Crystal	Symmetry	Functional	Energy of formation [eV per atom]
monoclinic AlB4N4P	Cm	r2SCAN	-0.87